Simulation summary

According to PBE+D3(BJ), a neutral Se vacancy (site 4 of 7) in TiPt3SSe7 [P3m1] (36-atom cell) has a mean outward shift of the defect site's first shell of neighbours of -0.018 Å and a largest shift of a host atom of 0.073 Å.

At the PBE+D3(BJ) level, a neutral Si-site vacancy (V_Si) in orthorhombic silicon diselenide (supercell size: 36 atoms) shows a mean outward shift of the defect site's first shell of neighbours of -0.396 Å and a largest shift of a host atom of 0.746 Å.

At the DFT-PBEsol level, a neutral Al-site vacancy (V_Al) (next to 1 As and 3 P) in ordered AlP₀.₅As₀.₅ [R3m, #160] (supercell size: 28 atoms) shows a mean outward shift of the defect site's first shell of neighbours of -0.117 Å and a largest shift of a host atom of 0.297 Å.

According to DFT-PBEsol, a neutral In vacancy in LiInTi2O6 [R3] (40-atom cell) has a mean outward shift of the defect site's first shell of neighbours of 0.148 Å and a largest shift of a host atom of 0.406 Å.

At the DFT-PBEsol level, a neutral Te vacancy in PdTe [P42/m] (32-atom cell) shows a mean outward shift of the defect site's first shell of neighbours of -0.101 Å and a largest shift of a host atom of 0.657 Å.

At the DFT-PBE level, a neutral Fe-site vacancy (V_Fe) in skutterudite iron triantimonide (supercell size: 32 atoms) shows a mean outward shift of the defect site's first shell of neighbours of 0.053 Å and a largest shift of a host atom of 0.131 Å.

According to DFT (LDA), a neutral In-site vacancy (V_In) (site 3 of 4) in In₄GaAlAs₆ [P1, #1] (supercell size: 24 atoms) has a mean outward shift of the defect site's first shell of neighbours of -0.301 Å and a largest shift of a host atom of 0.500 Å.

At the DFT-PBE level, a neutral Ti vacancy in TiIrO4 [Cmmm] (24-atom cell) shows a mean outward shift of the defect site's first shell of neighbours of 0.161 Å and a largest shift of a host atom of 0.205 Å.

At the DFT-PBEsol level, neutral Pb on the S site (Pb_S) in SnPb₃SSe₂Te [Pmmm, #47] (supercell size: 32 atoms) shows a mean outward shift of the defect site's first shell of neighbours of 0.106 Å and a largest shift of a host atom of 0.137 Å.

At the DFT-PBEsol level, neutral Zn on the Sc site (Zn_Sc) in ScZnInO₄ [R3m, #160] (supercell size: 28 atoms) shows a mean outward shift of the defect site's first shell of neighbours of 0.003 Å and a largest shift of a host atom of 0.069 Å.

At the DFT-PBE level, a neutral P vacancy in Al3PAs2 [P3m1] (24-atom cell) shows a mean outward shift of the defect site's first shell of neighbours of -0.148 Å and a largest shift of a host atom of 0.495 Å.

At the DFT-PBE level, a neutral S-site vacancy (V_S) in NaLuS₂ (sodium lutetium sulfide) [R3̄m, #166] (supercell size: 28 atoms) shows a mean outward shift of the defect site's first shell of neighbours of -0.043 Å and a largest shift of a host atom of 0.077 Å.

According to DFT-PBEsol, a neutral Si-site vacancy (V_Si) in ordered Ge₁.₅Si₁.₅N₄ [R3̄m, #166] (supercell size: 28 atoms) has a mean outward shift of the defect site's first shell of neighbours of 0.160 Å and a largest shift of a host atom of 0.272 Å.

At the DFT-PBEsol level, neutral Mn on the Ni site (Mn_Ni) in half-Heusler NiMnSb (supercell size: 24 atoms) (remark: doubtful) shows a mean outward shift of the defect site's first shell of neighbours of 0.001 Å and a largest shift of a host atom of 0.026 Å.

At the DFT-PBE level, a neutral Cu vacancy (site 2 of 2) in Cu2InAlSe4 [I-4] (32-atom cell) shows a mean outward shift of the defect site's first shell of neighbours of -0.090 Å and a largest shift of a host atom of 0.093 Å.

At the DFT-r2SCAN level, neutral Pb on the Ba site (Pb_Ba) in Ba₂CaPbNb₄O₁₂ [Fmmm, #69] (supercell size: 40 atoms) shows a mean outward shift of the defect site's first shell of neighbours of 0.004 Å and a largest shift of a host atom of 0.240 Å.

According to DFT-r2SCAN, a neutral As-site vacancy (V_As) (site 1 of 2) in ordered GaP₀.₄As₀.₆ [Cm, #8] (supercell size: 30 atoms) has a mean outward shift of the defect site's first shell of neighbours of -0.198 Å and a largest shift of a host atom of 0.531 Å.

According to DFT-r2SCAN, a neutral C-site vacancy (V_C) in NbWCN [Pmm2, #25] (supercell size: 32 atoms) has a mean outward shift of the defect site's first shell of neighbours of 0.013 Å and a largest shift of a host atom of 0.041 Å.

At the DFT-PBEsol level, a neutral Te vacancy (next to 1 Ga and 3 Li) in LiGaTe2 [R3m] (28-atom cell) shows a mean outward shift of the defect site's first shell of neighbours of -0.372 Å and a largest shift of a host atom of 0.599 Å.

According to DFT-r2SCAN, a neutral Ti vacancy in HfZr2TiSi4 [Pm] (32-atom cell) has a mean outward shift of the defect site's first shell of neighbours of -0.025 Å and a largest shift of a host atom of 0.063 Å.

At the DFT-PBEsol level, a neutral Zr-site vacancy (V_Zr) (site 1 of 4) in Zr₆CN₅ [P2/m, #10] (supercell size: 24 atoms) shows a mean outward shift of the defect site's first shell of neighbours of 0.102 Å and a largest shift of a host atom of 0.102 Å.

According to DFT-PBEsol, a neutral Zr-site vacancy (V_Zr) in ordered Zr₀.₅Ti₀.₅O₂ [Pc, #7] (supercell size: 24 atoms) has a mean outward shift of the defect site's first shell of neighbours of 0.253 Å and a largest shift of a host atom of 1.021 Å.

At the DFT-PBEsol level, a neutral Ga-site vacancy (V_Ga) in ordered In₀.₅Ga₀.₅AlO₃ [R3, #146] (supercell size: 40 atoms) shows a mean outward shift of the defect site's first shell of neighbours of 0.176 Å and a largest shift of a host atom of 0.260 Å.

At the DFT-PBE level, a neutral W-site vacancy (V_W) in WNb₂ [P3̄m1, #164] (+1% biaxial strain in the (0001) plane (cubic {111}), 27-atom supercell) shows a mean outward shift of the defect site's first shell of neighbours of -0.045 Å and a largest shift of a host atom of 0.068 Å.